Simulation summary

RbSrRhF6 [No. 149] | PBEsol | volume: 17.0 Å³/atom
Cd4ZnS5 [No. 119] | PBEsol | mean electron mass: 0.12 m_e
CaZnGe [No. 194] | optB88-vdW | density of states within about 0.2 eV of the Fermi level: 0.197 states/eV per atom
CoNi2Zn3 [No. 123] | PET-OMat-S (machine-learned potential) | shear modulus (Hill average): 46.46 GPa | Young's modulus (Hill average): 126.4 GPa | elastic constant C11: 163.3 GPa | elastic constant C12: 152.1 GPa | elastic constant C13: 136.3 GPa | elastic constant C33: 181.7 GPa
Ca2SiGe3O10 [No. 2] | r²SCAN | volume: 10.9 Å³/atom
MgIn2SnN4 [No. 121], on the lattice of MgGa2SnN4 | r²SCAN | computed band gap: 1.16 eV
MgPt6Sn [No. 123] | PBEsol | lowest optical phonon at the zone centre (negative if imaginary): 75.58 cm⁻¹ | resistivity from phonons at 300 K (in the basal plane): 26.14 μΩ cm | resistivity from phonons at 300 K (along c): 26.09 μΩ cm | electron-phonon coupling constant λ: 0.417 | electrons' mean free path at 300 K: 4.794 nm
Mg2BeN2 [No. 139] | PBEsol | lowest optical phonon at the zone centre (negative if imaginary): 242.9 cm⁻¹ | mean lattice thermal conductivity at 300 K: 21.09 W/(m K) | lattice thermal conductivity across the c axis at 300 K: 22.64 W/(m K) | lattice thermal conductivity along the c axis at 300 K: 17.99 W/(m K) | mean lattice thermal conductivity at 300 K with a single isotope of each element: 22.43 W/(m K)
Sc2Pd4ZnGa [P4/mmm] | MS0 (remark: doubtful: it includes the strain energy of another functional's geometry) | energy of formation: -0.89 eV/atom
Sr4Mg2Sb3As [Cm] | r²SCAN | static permittivity: 14.3
tetragonal GeO2, +2.25% shear strain between [001] and [110] | PET-OMat-S+D3(BJ) (machine-learned potential) | energy relative to the unstrained cell: 2.141 meV/atom | shear stress: 3.140 GPa
In2Ga3NAs4 [R3m] | PET-MAD-S 1.6 (machine-learned potential) | shear modulus (Hill average): 37.26 GPa | Young's modulus (Hill average): 94.64 GPa | elastic constant C11: 122.9 GPa | elastic constant C12: 41.77 GPa | elastic constant C13: 35.37 GPa | elastic constant C33: 147.5 GPa
Na2Pd3 [No. 71] | HSE06 | volume: 20.6 Å³/atom
AgCuMgSiSe4 [No. 82] | SCAN+rVV10 | mean electron mass: 0.15 m_e
InGa6P7 [No. 160], +2% biaxial strain in the (0001) plane, other dimensions held | HSE06 (remark: without LO-TO splitting) | top optical phonon: 385 cm-1
Cu2SnGaP4 [No. 82] | PBEsol | lowest optical phonon at the zone centre (negative if imaginary): 85.50 cm⁻¹ | resistivity from phonons at 300 K (in the basal plane): 34.12 μΩ cm | resistivity from phonons at 300 K (along c): 26.69 μΩ cm | electron-phonon coupling constant λ: 0.580 | electrons' mean free path at 300 K: 6.813 nm
Ti2Ni2Si [No. 71] | HSE06 (remark: doubtful: it includes the strain energy of another functional's geometry) | energy of formation: -0.57 eV/atom
CdGa2O4 [No. 111] | SevenNet-0 (machine-learned potential) (remark: without LO-TO splitting) | top optical phonon: 630 cm-1
Mg2HgO3 [No. 139] | PBEsol | density of states within about 0.2 eV of the Fermi level: 0.053 states/eV per atom | shear modulus (Hill average): 50.55 GPa | Young's modulus (Hill average): 135.8 GPa | elastic constant C11: 242.3 GPa | elastic constant C12: 96.31 GPa | elastic constant C13: 113.1 GPa
In2BiSb [P-4m2] | HSE06 | computed band gap: 0.00 eV
CsAcSeTe [No. 160] | PBEsol (remark: without LO-TO splitting) | top optical phonon: 129 cm-1
LiVOsGe [No. 216] | MS-PBEl (remark: doubtful) | mean electron mass: 0.66 m_e
Hf5Pt3 [No. 115] | r²SCAN-L | density of states within about 0.2 eV of the Fermi level: 0.727 states/eV per atom
rock-salt PbSe, -3.6% uniaxial strain along [111], other dimensions held | LDA | lowest optical phonon at the zone centre (negative if imaginary): 69.82 cm⁻¹
KInP2S6 [Imm2] | HSE06 | computed band gap: 2.23 eV
ZnSiO3 [Amm2] | PBE0+SOC | bulk modulus: 111 GPa; vs expt.: ZnSiO3 (ilmenite): bulk modulus 216 GPa (K' assumed 4, static compression XRD)
CoPt2 [C2/m] | r²SCAN | net moment: 0.92 μB/atom
Sn2GeSi5 [No. 6] | r²SCAN (remark: without LO-TO splitting) | top optical phonon: 464 cm-1
triclinic CuWO4 [No. 2] | PBEsol (remark: not the ground state; doubtful: two programs disagree under PBEsol) | net moment: 0.16 μB/atom
Ir7In [Fm-3m] | r²SCAN (remark: without LO-TO splitting) | top optical phonon: 231 cm-1
Ti3Pt4 [No. 139] | HSEsol | volume: 15.5 Å³/atom
Be2ZnCdSe4 [No. 6] | r²SCAN+D3(BJ)-ATM | volume: 20.8 Å³/atom